First-principles data

IrAl (CsCl prototype), Σ3 (112)[1-10] symmetric tilt grain boundary, Ti on Ir site, one impurity atom per 0.88 nm² by DFT-r2SCAN (remark: not checked against measurements) → segregation energy from a substitutional site in bulk IrAl (negative if bound) (most stable site) -0.50 eV